DFT results

| Crystal | Symmetry | Theory | Result |
|---|---|---|---|
| Y4NiCu3 | P4/mmm | PET-OMat-S (machine-learned potential) | lowest optical phonon frequency at Γ (imaginary shown as negative) 48.78 cm-1 |
| Zr4V2C3 | P31m | SevenNet-l3i5 (machine-learned potential) | E_f -0.54 eV/atom |